Computed values

a-HfO$_2$ (6.7 OH/nm²), band of the antisymmetric C-H stretch of CH3 bonded to Si (6 modes per cell) at the reacting site after the step O-H* + SiMe3(NMe2) → O-SiMe3* + HNMe2, 1.2 nm² cell by PBEsol (remark: one small patch, and a learned potential made the glass; the product may have lower forms) → mean length of the stretching bonds 1.105 Å
(101) surface of α-cristobalite SiO$_2$ with 4.9 Q³ silanols/nm², band of the O-H stretch of weakly hydrogen-bonded OH bonded to Si (the lower in wavenumber of 2 such; one mode per cell) at the reacting site before the step O-SiMe3* + AlMe2(OiPr) → O-AlMe(OiPr)* + SiMe4 (earlier: SiMe3(NMe2) binds at O-H and loses NMe2 as HNMe2), 1.6 nm² cell by r²SCAN+rVV10 (remark: not checked against measurements) → infrared intensity (per cell, field normal to the surface) 17 km/mol
gaseous SiF3(hmds), name: (bis(trimethylsilyl)amino)trifluorosilane by binary-encounter-Bethe (BEB) theory on G0W0 levels//ωB97X-D3(BJ) (remark: not checked against measurements) → total electron-impact ionization cross section at 70 eV 32.0 Å², total electron-impact ionization cross section at 100 eV 31.5 Å², total electron-impact ionization cross section at 200 eV 25.5 Å², total electron-impact ionization cross section at 500 eV 15.2 Å², total electron-impact ionization cross section at 1000 eV 9.25 Å²
Si$_{0.5}$Ge$_{0.5}$(100)-(2×1) with one H per dimer atom plus 13.1 additional O per nm², recoil ejection of H from the surface, kick along the outward normal to the H atom, which has 1 H-O bond to the surface and is outermost, 1.22 nm² cell at 0 K by HSE06 on r²SCAN geometries (remark: not checked against measurements) → frozen-atom removal energy (to take neutral H far away with every atom frozen) 5.39 eV
dissociation of adsorbed SiH$_2$Cl$_2$ into adsorbed SiH$_2$Cl and adsorbed Cl on the Si-terminated (011) surface of IrSi (b < a < c setting) precovered with 7.6 Si per nm², 1.57 nm² cell by rev-vdW-DF2 → Cl-Si distance in the transition state (breaking bond) 2.30 Å, magnitude of the transition state's imaginary frequency (rigid slab) 119 cm-1, net Bader charge on the adsorbate in the transition state -0.26 e, zero-point correction to the forward barrier -0.03 eV
amorphous InGaZnO$_4$ with a low mass density of 4.75 g cm⁻³, O atom (neighbours Ga at 1.87 Å (which has 4 O), In at 2.07 Å (5 O), In at 2.24 Å (6 O); 1.81 Å from the defect) at an O vacancy (charge +2; the missing O was bonded to 2 In and 1 Ga; nearest metals Ga at 2.1 Å, In at 2.3 Å, In at 3.2 Å, In at 3.2 Å and Zn at 4.0 Å), 1 eV broadening, energy scale calibrated to ZnO's measured peak by r²SCAN with half a core hole (remark: not checked against measurements; a learned potential made the glass; includes a lasting rearrangement of the glass) → peak cross-section of the O K-edge absorption (1st of 3 peaks) 1.08 Mb, peak cross-section of the O K-edge absorption (2nd of 3 peaks) 1.16 Mb, peak cross-section of the O K-edge absorption (3rd of 3 peaks) 0.79 Mb
the transition state of the gas-phase ligand exchange NbBr5 + BCl3 → NbBr4Cl + BBrCl2, singlet path, step 2 of 2 by ωB97X-D3(BJ) → Nb-Br distance (bond that the reaction breaks) 2.84 Å, Nb-Br Mayer bond order (bond that the reaction breaks) 0.46, B-Cl distance (bond that the reaction breaks) 2.43 Å, B-Cl Mayer bond order (bond that the reaction breaks) 0.31, Nb-Cl distance (bond that the reaction forms) 2.40 Å, Nb-Cl Mayer bond order (bond that the reaction forms) 0.89
β-Si3N4 (space group P63/m), B on Si's site next to O on N's site, on the N site with 3 Si neighbours at a mean 1.74 Å, net spin 1 μB at charge -1 and 0 μB at charge -2, in a metastable form at charge -1 by HSE06 (remark: one charge is never the lowest (negative U); the pair isn't bound at some charges) → transition level above valence band (-1/-2) 4.07 eV, transition level below conduction band (-1/-2) 1.69 eV